crystal, case, method, remark, result
hydrolysis of the Si–Ge bond in the SiGe cluster model SiH₂(OH)-GeH₃ by H2O in aqueous solution, "3 further explicit waters, in pure water, associative path", DLPNO-CCSD(T)/CBS//B3LYP-D4 plus ωB97M-V/SMD solvation, this method missed its lab check; ωB97M-V's barriers for Ge and SiGe are far above those from measured etch rates, ΔG‡ at 25 °C (maximum rise in G from the reactants or any prior minimum) 100.9 kJ mol⁻¹; log10(k_Eyring/s⁻¹) per bond at 25 °C in pure water -4.9
H₃O⁺-promoted hydrolysis of the Si–N bond of the Si3N4 model cluster Si(NHSiH₃)₂F-NHSiH₃ in water, "3 further explicit waters, etchant at 1 mol/L, an alternative to the lowest path found, associative path", DLPNO-CCSD(T)/CBS//B3LYP-D4 plus ωB97M-V/SMD solvation, this method missed its lab check; ωB97M-V's Si-N barriers are far below those from measured etch rates, ΔG‡ at 25 °C (maximum rise in G from the reactants or any prior minimum) 51.4 kJ mol⁻¹
the aqueous cleavage of the Si-O bond of Si(CH3)3-OSiH3 (a cluster model of a low-k organosilicate) by HCl, "3 further explicit waters, etchant at 1 mol/L, its parts already together, direct path with no adduct", LC-ωPBE-D3(BJ)/SMD//B3LYP-D4, this method missed its lab check, "ΔG‡ at 25 °C (maximum rise in G from the reactants or any prior minimum) 91.7 kJ mol⁻¹; log₁₀(k_TST/s⁻¹) per bond (25 °C, [preassociated etchant] = 1 M) -3.3"
the aqueous cleavage of the Si-N bond of Si(OH)3-NHSiH3 (a cluster model of silicon nitride) by water (helped by F⁻), "3 further explicit waters, etchant at 1 mol/L, an alternative to the lowest path found, associative path", ωB97M-V/C-PCM//B3LYP-D4, this method missed its lab check; ωB97M-V's Si-N barriers are far below those from measured etch rates, ΔG‡ at 25 °C (maximum rise in G from the reactants or any prior minimum) 89.2 kJ mol⁻¹
the aqueous oxidation of the Ge-H bond of Ge(SiH3)F2-H (a cluster model of SiGe) by peracetic acid, "3 further explicit waters, etchant at 1 mol/L, an alternative to the lowest path found, multistep oxidation", r²SCAN-D4/SMD//B3LYP-D4, "this method missed its lab check; rough, as a constrained structure stands in for a saddle; ωB97M-V's barriers for Ge and SiGe are far above those from measured etch rates", ΔG‡ at 25 °C (maximum rise in G from the reactants or any prior minimum) 60.0 kJ mol⁻¹
"aqueous Ge(SiH₃)(OH)₂-SiH₃ + HF reaction (Ge–Si cleavage, SiGe cluster model)", "3 further explicit waters, etchant at 1 mol/L, an alternative to the lowest path found, direct path with no adduct", LC-ωPBE-D3(BJ)/SMD//B3LYP-D4, this method missed its lab check; ωB97M-V's barriers for Ge and SiGe are far above those from measured etch rates, ΔG‡ at 25 °C (maximum rise in G from the reactants or any prior minimum) 165.1 kJ mol⁻¹
"breaking of the Si-O bond in a cluster model of SiO₂, Si(OSiH₃)₂(OH)-OH, on reaction with HF₂⁻ in the aqueous phase", "3 further explicit waters, etchant at 1 mol/L, associative path", PBE0-D3(BJ)/SMD//B3LYP-D4, this method missed its lab check, ΔG‡ at 25 °C (maximum rise in G from the reactants or any prior minimum) 56.1 kJ mol⁻¹; log10(k_Eyring/s⁻¹) per bond at 25 °C with 1 mol/L etchant 3.0
"aqueous Si(OSiH₃)(OH)F-OSiH₃ + HF reaction (Si–O cleavage, SiO₂ cluster model)", "3 further explicit waters, etchant at 1 mol/L, associative path", ωB97M-V/SMD//B3LYP-D4, this method missed its lab check, ΔG‡ at 25 °C (maximum rise in G from the reactants or any prior minimum) 44.7 kJ mol⁻¹; log10(k_Eyring/s⁻¹) per bond at 25 °C with 1 mol/L etchant 5.0; Eyring log(k2/M⁻¹ s⁻¹) per bond at 25 °C and infinite dilution 5.0
oxidation of Si(SiH₃)₂(OH)-SiH₃ (a cluster analogue of silicon) at its Si-Si linkage by H₂O₂ plus HCl in aqueous media, "3 further explicit waters, etchant at 1 mol/L, its parts already together, multistep oxidation", LC-ωPBE-D3(BJ)/SMD//B3LYP-D4, this method missed its lab check, "ΔG‡ at 25 °C (maximum rise in G from the reactants or any prior minimum) 135.4 kJ mol⁻¹; log₁₀(k_TST/s⁻¹) per bond (25 °C, [preassociated etchant] = 1 M) -10.9"
the aqueous cleavage of the B-F bond of [B(OH)3-F]⁻ by water (helped by HF), "3 further explicit waters, etchant at 1 mol/L, a second alternative to the lowest path found, dissociative path", LC-ωPBE-D3(BJ)/SMD//B3LYP-D4, this method missed its lab check, ΔG‡ at 25 °C (maximum rise in G from the reactants or any prior minimum) 45.1 kJ mol⁻¹
the aqueous cleavage of the Si-N bond of SiH3-NHSiH3 (a cluster model of hydrogen-rich nitride or polysilazane) by HF2⁻, "3 further explicit waters, etchant at 1 mol/L, an alternative to the lowest path found, associative path", DLPNO-CCSD(T)/CBS//B3LYP-D4 plus ωB97M-V/SMD solvation, "this method missed its lab check; rough, as a constrained structure stands in for a saddle; ωB97M-V's Si-N barriers are far below those from measured etch rates", ΔG‡ at 25 °C (maximum rise in G from the reactants or any prior minimum) 59.8 kJ mol⁻¹
ethylenediamine-assisted hydrolysis of the Si–O bond in Si(OSiH₃)₂(OH)-OSiH₃ (SiO₂ cluster model) in aqueous solution, "3 further explicit waters, etchant at 1 mol/L, associative path", ωB97M-V/SMD//B3LYP-D4, this method missed its lab check, ΔG‡ at 25 °C (maximum rise in G from the reactants or any prior minimum) 48.1 kJ mol⁻¹; log10(k_Eyring/s⁻¹) per bond at 25 °C with 1 mol/L etchant 4.4; Eyring log(k2/M⁻¹ s⁻¹) per bond at 25 °C and infinite dilution 4.4